Calculated properties

Ga₂LaPd₅ (space group Immm) / r2SCAN / minimum palladium–gallium bond distance d_min 2.43 angstrom / minimum lanthanum–palladium bond distance d_min 3.27 angstrom
Ir₄LaSr (space group F4̄3m) / r2SCAN / shortest Ir–Ir bond length 2.72 angstrom / minimum lanthanum–iridium bond distance d_min 3.19 angstrom / minimum strontium–iridium bond distance d_min 3.19 angstrom
Rb2BaNpSe4 (space group P2/m) / r2SCAN+rVV10 / minimum neptunium–selenium bond distance d_min 2.81 angstrom / minimum barium–selenium bond distance d_min 3.20 angstrom / minimum rubidium–selenium bond distance d_min 3.36 angstrom
CdI₄InRb (space group P2₁/m) / r2SCAN+rVV10 / minimum cadmium–iodine bond distance d_min 2.76 angstrom / minimum indium–iodine bond distance d_min 3.44 angstrom / minimum rubidium–iodine bond distance d_min 3.60 angstrom
Nb2W (space group Fmmm) / r2SCAN / minimum niobium–tungsten bond distance d_min 2.77 angstrom
CSe₅Ta₄ (space group C2/m) / r2SCAN / minimum tantalum–carbon bond distance d_min 2.09 angstrom / minimum tantalum–selenium bond distance d_min 2.57 angstrom
B₃F₁₂Np (space group P6₃/m) / r2SCAN / minimum boron–fluorine bond distance d_min 1.33 angstrom / minimum neptunium–fluorine bond distance d_min 2.44 angstrom
CoIr₄V₄ (space group I4/mmm) / r2SCAN / minimum vanadium–cobalt bond distance d_min 2.59 angstrom / minimum vanadium–iridium bond distance d_min 2.59 angstrom
Ir₂Pt₂Rh (space group C2/m) / r2SCAN / shortest Ir–Ir bond length 2.70 angstrom / minimum rhodium–iridium bond distance d_min 2.71 angstrom / minimum iridium–platinum bond distance d_min 2.72 angstrom
CPSe₂Y₄ (space group P2/m) / r2SCAN / minimum yttrium–carbon bond distance d_min 2.56 angstrom / minimum yttrium–phosphorus bond distance d_min 2.74 angstrom / minimum yttrium–selenium bond distance d_min 2.87 angstrom
Ag₂Ca₇Pd₂ (space group Imm2) / r2SCAN / minimum calcium–palladium bond distance d_min 2.96 angstrom / minimum calcium–silver bond distance d_min 3.11 angstrom
BaLa2NbN4 (space group Cmcm) / r2SCAN / minimum niobium–nitrogen bond distance d_min 1.90 angstrom / minimum lanthanum–nitrogen bond distance d_min 2.51 angstrom / minimum barium–nitrogen bond distance d_min 3.03 angstrom